Compound	Symmetry	System	Functional	Remark	Result
cubic Au	Fm-3m	migration of the Ta_{Au}–V_{Au} pair, path: the lowest for long-range travel	RPBE	-	migration energy barrier 1.69 eV
MoC	P-6m2	Rh migration by the vacancy mechanism, on C's site, paired with a vacancy of C	optB86b-vdW on r2SCAN geometries	not checked against measurements; an upper bound; activation energies built on it missed their lab check	activation energy for migration within the (001) plane 2.86 eV; upper bound on the 3D migration barrier 4.49 eV; E_saddle,max (solute hops) − E_min (solute–vacancy pair) 1.14 eV
hexagonal ZrB2	P6/mmm	vacancy-assisted Ag migration, on Zr's site, paired with a vacancy of Zr	optB86b-vdW on r2SCAN geometries	not checked against measurements; activation energies built on it missed their lab check	activation energy for migration within the (001) plane 4.67 eV; upper bound on the 3D migration barrier 8.30 eV; E_saddle,max (solute hops) − E_min (solute–vacancy pair) 0.72 eV
cubic RhAl	Pm-3m	vacancy-assisted Cr migration, on Rh's site, paired with a vacancy of Rh	PBEsol on r2SCAN geometries	not checked against measurements; an upper bound; activation energies built on it missed their lab check	3D migration barrier 3.57 eV; E_saddle,max (solute hops) − E_min (solute–vacancy pair) 3.11 eV
Mo3Al	Pm-3n	Au migration by the vacancy mechanism, on Mo's site, paired with a vacancy of Mo	RPBE on r2SCAN geometries	not checked against measurements; an upper bound; activation energies built on it missed their lab check	Em along [010] 3.43 eV; upper bound on the 3D migration barrier 3.87 eV; E_saddle,max (solute hops) − E_min (solute–vacancy pair) 2.29 eV
Pd2Si	P-62m	Na migration by the interstitial mechanism	r²SCAN	not checked against measurements	Em along [001] 2.58 eV; highest saddle-point energy along the Na diffusion path relative to bulk Na 3.62 eV
cubic HfC	Fm-3m	vacancy-assisted Ir migration, on C's site, paired with a vacancy of C	PBEsol on r2SCAN geometries	not checked against measurements; activation energies built on it missed their lab check	3D migration barrier 3.22 eV; E_saddle,max (solute hops) − E_min (solute–vacancy pair) 1.31 eV
TaN	P-62m	Ti migration by the interstitial mechanism	r²SCAN	not checked against measurements	Em along [001] 1.24 eV; 3D migration barrier 1.30 eV
hexagonal Ta2AlC	P63/mmc	vacancy-assisted Re migration, on Al's site, paired with a vacancy of Al	optB86b-vdW on r2SCAN geometries	not checked against measurements; activation energies built on it missed their lab check	activation energy for migration within the (001) plane 1.34 eV; E_saddle,max (solute hops) − E_min (solute–vacancy pair) 1.34 eV
diffusion of the pair of substitutional S and a vacancy on Ni sites along the (011) twin boundary in MnP-type NiSi	-	-	RPBE	not checked against measurements; a path might leave an antisite behind	activation energy for migration along [100] 2.18 eV; migration barrier along the easiest direction, referenced to bulk 0.34 eV; migration barrier in the easiest direction minus the bulk's, plus the segregation energy -0.32 eV
diffusion of the interstitial H in bulk θ-CuAl2	-	-	RPBE+D4	the same calculation in r2SCAN missed its lab check; the path in the bulk is nearly flat, and its top is unsure	activation energy for migration 0.04 eV
orthorhombic RhSi	Pnma	vacancy-assisted Li migration, on Si's site, paired with a vacancy of Si, axes b < a < c	PBEsol on r2SCAN geometries	not checked against measurements; activation energies built on it missed their lab check	Em along [010] 0.71 eV; upper bound on the 3D migration barrier 1.83 eV; E_saddle,max (solute hops) − E_min (solute–vacancy pair) 0.37 eV
tetragonal Ti2CN	I41/amd	migration of the Ta_{Ti}–V_{Ti} pair, an ordered alloy	PBEsol on r2SCAN geometries	not checked against measurements; activation energies built on it missed their lab check	Em along [100] 4.99 eV; upper bound on the 3D migration barrier 5.75 eV; E_saddle,max (solute hops) − E_min (solute–vacancy pair) 4.99 eV
cubic ZrC	Fm-3m	vacancy-assisted Cd migration, on Zr's site, paired with a vacancy of Zr	optB86b-vdW on r2SCAN geometries	not checked against measurements; an upper bound; a lower path may be missing; activation energies built on it missed their lab check	3D migration barrier 5.15 eV; E_saddle,max (solute hops) − E_min (solute–vacancy pair) 3.56 eV
diffusion of the interstitial H along the coherent interface of C54 TiSi2(001) with O-terminated α-quartz SiO2(0001)	-	matched at 1:1 surface cells, rotated by 0.1°, SiO2 strained by -2.9% and -3.4%, with a the shortest axis and c the longest	RPBE	the same calculation in r2SCAN missed its lab check; an idealized interface	activation energy for migration along [110] 0.71 eV; in-plane migration barrier perpendicular to [110] 0.71 eV; migration barrier along the easiest direction, referenced to bulk 0.33 eV; migration barrier in the easiest direction minus the bulk's, plus the segregation energy -0.19 eV
hexagonal Re	P63/mmc	vacancy-assisted Y migration, on Re's site, paired with a vacancy of Re	r²SCAN	not checked against measurements	Em along [001] 2.04 eV; upper bound on the 3D migration barrier 2.08 eV; E_saddle,max (solute hops) − E_min (solute–vacancy pair) 2.04 eV